In5AlN2Sb4 in Pm, No. 6, neutral N vacancy (V_N) (site 1 of 2), relative to the pure elements, supercell of 24 atoms by PBE => defect formation energy -0.34 eV